First-principles data

| Crystal | System | Functional | Remark | Result |
|---|---|---|---|---|
| the reaction MoCp2* + H* → Mo(Cp)* + CpH* on Mo(110) | - | harmonic transition-state theory on rev-vdW-DF2 | this method missed its lab check on barriers; the saddle is only one stage's, and another may be higher; DFT didn't follow the whole path | log10 k_fwd (s⁻¹ per site, unit coverages) at 200 °C -6.3; log10 k_fwd (s⁻¹ per site, unit coverages) at 300 °C -2.9; log10 k_fwd (s⁻¹ per site, unit coverages) at 400 °C -0.6; log10(k_rev/s⁻¹) at 300 °C, per site at unit coverages 3.2 |
| Rh(211)-mediated conversion of the SiOC(CH3)(CHC(CH3)(O)) adsorbate to acetylacetonate and Si adspecies | acac: acetylacetonate | harmonic transition-state theory on rev-vdW-DF2 | this method missed its lab check on barriers | decadic logarithm of the forward rate coefficient in s⁻¹ at 200 °C 3.5; decadic logarithm of the forward rate coefficient in s⁻¹ at 300 °C 5.3; decadic logarithm of the forward rate coefficient in s⁻¹ at 400 °C 6.5; log10(k_rev/s⁻¹) at 300 °C, per site at unit coverages 6.9 |
| reaction C2H5* + O* → C2H4* + OH* on the Ru(10-11) surface | - | harmonic transition-state theory on rev-vdW-DF2 | this method missed its lab check on barriers; a lower path, on which other bonds change too, may exist | log10 k_fwd (s⁻¹ per site, unit coverages) at 200 °C 1.6; log10 k_fwd (s⁻¹ per site, unit coverages) at 300 °C 3.5; log10 k_fwd (s⁻¹ per site, unit coverages) at 400 °C 4.9; log10(k_rev/s⁻¹) at 300 °C, per site at unit coverages 4.5 |
| Ir(CH2CCH2)_ads → Ir_ads + CH2CCH2_ads on iridium (111) | - | harmonic transition-state theory on optB88-vdW//rev-vdW-DF2 | the same calculation in rev-vdW-DF2 missed its lab check on barriers | decadic logarithm of the forward rate coefficient in s⁻¹ at 200 °C 6.7; decadic logarithm of the forward rate coefficient in s⁻¹ at 300 °C 7.8; decadic logarithm of the forward rate coefficient in s⁻¹ at 400 °C 8.5; log10(k_rev/s⁻¹) at 300 °C, per site at unit coverages 9.3 |